DFT results

harmonic transition-state theory on optB88-vdW//rev-vdW-DF2 run on the reaction Zn(C2H5)2* → Zn(C2H5)* + C2H5* on Mo(110) precovered with 2.3 (Cp) per nm², 1.75 nm² cell (remark: the same calculation in rev-vdW-DF2 missed its lab check on clean surfaces' barriers; no saddle was found on the path; may be too fast, as any rise to the separated fragments isn't counted) finished: base-10 logarithm of the forward reaction rate constant in s⁻¹ at 200 °C = 12.6, base-10 logarithm of the forward reaction rate constant in s⁻¹ at 300 °C = 12.9, base-10 logarithm of the forward reaction rate constant in s⁻¹ at 400 °C = 13.0, common logarithm of the reaction probability per surface collision from the gas phase at 300 °C, layer blocking not included = 0.0
harmonic transition-state theory on optB88-vdW//rev-vdW-DF2 run on dissociation of adsorbed H₂O into adsorbed OH and H on Rh(100) (remark: the same calculation in rev-vdW-DF2 missed its lab check on barriers) finished: base-10 logarithm of the forward reaction rate constant in s⁻¹ at 200 °C = 6.7, base-10 logarithm of the forward reaction rate constant in s⁻¹ at 300 °C = 7.6, base-10 logarithm of the forward reaction rate constant in s⁻¹ at 400 °C = 8.2, base-10 logarithm of the per-site reverse rate constant in s⁻¹ at 300 °C and unit coverages = 5.2, log10 of the reaction probability per incident gas molecule at 300 °C = -2.8
harmonic transition-state theory on rev-vdW-DF2 run on reaction CH* → C* + H* on Al/Cu-terminated θ-CuAl2(101) (remark: this method missed its lab check on barriers) finished: base-10 logarithm of the forward reaction rate constant in s⁻¹ at 200 °C = 0.6, base-10 logarithm of the forward reaction rate constant in s⁻¹ at 300 °C = 2.8, base-10 logarithm of the forward reaction rate constant in s⁻¹ at 400 °C = 4.4
harmonic transition-state theory on rev-vdW-DF2 run on dissociation of adsorbed HfHCl₂ into adsorbed HfHCl and Cl on the Hf/N-terminated HfN(100) surface (remark: this method missed its lab check on barriers) finished: base-10 logarithm of the forward reaction rate constant in s⁻¹ at 200 °C = 5.0, base-10 logarithm of the forward reaction rate constant in s⁻¹ at 300 °C = 6.3, base-10 logarithm of the forward reaction rate constant in s⁻¹ at 400 °C = 7.3, base-10 logarithm of the per-site reverse rate constant in s⁻¹ at 300 °C and unit coverages = 8.6
harmonic transition-state theory on optB88-vdW//rev-vdW-DF2 run on reaction Ru(acac)3* → Ru(CH₃C(O)CHC(CH₂)O)(acac)2* + H* on Ru(0001) predosed with 23.9 B per nm², 1.59 nm² cell, acac: acetylacetonate (remark: the same calculation in rev-vdW-DF2 missed its lab check on clean surfaces' barriers; the surface itself rearranges; the layer rearranges into a lower form than its reference; the search may have missed a lower arrangement of the layer; may be too fast, as any rise to the separated fragments isn't counted) finished: base-10 logarithm of the forward reaction rate constant in s⁻¹ at 200 °C = 1.3, base-10 logarithm of the forward reaction rate constant in s⁻¹ at 300 °C = 3.3, base-10 logarithm of the forward reaction rate constant in s⁻¹ at 400 °C = 4.8, log10 of the reaction probability per incident gas molecule at 300 °C = -2.1
harmonic transition-state theory on optB88-vdW//rev-vdW-DF2 run on reaction Al(CH3CH(CH2)CH3)2(acac)* → Al(CH3CH(CH2)CH3)(acac)* + CH3CH(CH2)CH3* on Al-terminated NiAl(100), acac: acetylacetonate (remark: the same calculation in rev-vdW-DF2 missed its lab check on barriers) finished: base-10 logarithm of the forward reaction rate constant in s⁻¹ at 200 °C = 7.6, base-10 logarithm of the forward reaction rate constant in s⁻¹ at 300 °C = 8.4, base-10 logarithm of the forward reaction rate constant in s⁻¹ at 400 °C = 9.1, base-10 logarithm of the per-site reverse rate constant in s⁻¹ at 300 °C and unit coverages = 1.2, log10 of the reaction probability per incident gas molecule at 300 °C = 0.0
harmonic transition-state theory on optB88-vdW//rev-vdW-DF2 run on the reaction SiClCH3* → CH3* + SiCl* on Si/Ti-terminated Ti5Si3(0001) (remark: the same calculation in rev-vdW-DF2 missed its lab check on barriers; the program warned about an electronic state) finished: base-10 logarithm of the forward reaction rate constant in s⁻¹ at 200 °C = 0.2, base-10 logarithm of the forward reaction rate constant in s⁻¹ at 300 °C = 2.6, base-10 logarithm of the forward reaction rate constant in s⁻¹ at 400 °C = 4.3, base-10 logarithm of the per-site reverse rate constant in s⁻¹ at 300 °C and unit coverages = 1.0
harmonic transition-state theory on rev-vdW-DF2 run on dissociation of adsorbed Al(CH₃)₃F into Al(CH₃)₃* and F* on Al-terminated ZrAl₃(110) (D0₂₃ structure) (remark: this method missed its lab check on barriers) finished: base-10 logarithm of the forward reaction rate constant in s⁻¹ at 200 °C = 1.7, base-10 logarithm of the forward reaction rate constant in s⁻¹ at 300 °C = 3.5, base-10 logarithm of the forward reaction rate constant in s⁻¹ at 400 °C = 4.8, base-10 logarithm of the per-site reverse rate constant in s⁻¹ at 300 °C and unit coverages = 2.0
harmonic transition-state theory on r2SCAN+rVV10//rev-vdW-DF2 run on the reaction CCHC(O)O* → CHC* + CO2* on Pt(111) (remark: the same calculation in rev-vdW-DF2 missed its lab check on barriers) finished: base-10 logarithm of the forward reaction rate constant in s⁻¹ at 200 °C = 3.3, base-10 logarithm of the forward reaction rate constant in s⁻¹ at 300 °C = 5.3, base-10 logarithm of the forward reaction rate constant in s⁻¹ at 400 °C = 6.7, base-10 logarithm of the per-site reverse rate constant in s⁻¹ at 300 °C and unit coverages = 3.6
harmonic transition-state theory on RPBE//rev-vdW-DF2 run on reaction Al(acac)Cl* → AlCl* + acac* on Al/Cu-terminated η2-CuAl(001) (axes b < c < a), acac: acetylacetonate finished: base-10 logarithm of the forward reaction rate constant in s⁻¹ at 200 °C = 2.1, base-10 logarithm of the forward reaction rate constant in s⁻¹ at 300 °C = 4.5, base-10 logarithm of the forward reaction rate constant in s⁻¹ at 400 °C = 6.1, base-10 logarithm of the per-site reverse rate constant in s⁻¹ at 300 °C and unit coverages = 9.4
harmonic transition-state theory on rev-vdW-DF2 run on HfF₄* + SiCl₃* → HfF₃* + SiCl₃F* on Si-terminated HfSi(210), indexed in the b < c < a setting (remark: this method missed its lab check on barriers; further bonds break past the saddle) finished: lg(kf/s⁻¹) at 200 °C, site-normalised, unit coverages = -10.1, lg(kf/s⁻¹) at 300 °C, site-normalised, unit coverages = -5.8, lg(kf/s⁻¹) at 400 °C, site-normalised, unit coverages = -2.8, base-10 logarithm of the per-site reverse rate constant in s⁻¹ at 300 °C and unit coverages = 13.1
harmonic transition-state theory on RPBE//rev-vdW-DF2 run on dissociation of adsorbed AlF₂ into AlF* and F* on Al-terminated Ni₂Al₃(10-11) finished: base-10 logarithm of the forward reaction rate constant in s⁻¹ at 200 °C = 8.5, base-10 logarithm of the forward reaction rate constant in s⁻¹ at 300 °C = 9.2, base-10 logarithm of the forward reaction rate constant in s⁻¹ at 400 °C = 9.7, base-10 logarithm of the per-site reverse rate constant in s⁻¹ at 300 °C and unit coverages = 5.7